{"formula": "C20H34N6NiO4", "sg": "P-1", "xc": "r2SCAN+rVV10", "carbon 2p occupation number per atom": 2.7, "VBM-referenced center of mass of the occupied C 2p partial DOS [eV]": -6.56, "oxygen 2p occupation number per atom": 4.7, "VBM-referenced center of mass of the occupied O 2p partial DOS [eV]": -4.48}
{"formula": "Nb2PtS5", "sg": "C2/m", "xc": "r²SCAN", "volume [Å3/atom]": 19.1}
{"formula": "Ag3O2(CO3)2", "sg": "P2_1/c", "xc": "r²SCAN", "nearest-neighbour bond length d(C–O) [Å]": 1.27, "nearest-neighbour bond length d(Ag–O) [Å]": 2.00}
{"formula": "Cr3Pt5", "sg": "Cmmm", "xc": "r²SCAN", "B0 [GPa]": 214}
{"formula": "YSc7", "sg": "Immm", "xc": "r²SCAN", "mean Y Bader volume [Å³]": 29.6, "mean Sc Bader volume [Å³]": 25.6}
{"formula": "TiNb4B6", "sg": "Cmmm", "xc": "r²SCAN", "unscreened Drude plasma energy [eV]": 4.16, "unscreened plasma energy (minimum over polarisation directions) [eV]": 3.99, "lowest volume plasmon energy Ep [eV]": 23.07, "solar absorptance of an opaque sample [%]": 43, "visible transmittance T_vis at a film thickness of 10 nm [%]": 25, "hyperbolic window width [eV]": 0.00}
{"formula": "Sc2Co3Ni", "sg": "P6_3/mmc", "xc": "r²SCAN", "μ0M [T]": 0.49, "spin polarization P at the Fermi energy [%]": -37}
{"formula": "C14H14BrF3O2", "sg": "P-1", "xc": "r2SCAN+SOC", "VB spin splitting [meV]": 0.00, "valence-band linear Rashba/Dresselhaus spin-splitting coefficient [eV Å]": 0.00, "spin splitting ΔCB [meV]": 0.00, "linear spin-splitting coefficient of the conduction band [eV Å]": 0.00}
{"formula": "HfNiAu", "sg": "I4mm", "xc": "r²SCAN", "average Bader charge of Hf [e]": 1.74, "average Bader charge of Ni [e]": -0.59, "average Bader charge of Au [e]": -1.15}
{"formula": "Pd(PO4)(OH)", "sg": "P-1", "xc": "HSE", "computed electronic band gap [eV]": 2.43}
{"formula": "Tl2CN2", "sg": "P-1", "xc": "r2SCAN+rVV10", "K/μ": 1.83, "longitudinal speed of sound [km s⁻¹]": 2.15, "transverse elastic wave velocity vt [km s⁻¹]": 1.21, "average speed of sound [km s⁻¹]": 1.34, "Debye temp. [K]": 148, "minimum lattice thermal conductivity [W/mK]": 0.35}
{"formula": "WCoNi4", "sg": "C2/m", "xc": "r²SCAN", "slope of ln(magnetic moment) vs. ln(volume)": 0.84, "B [GPa]": 246}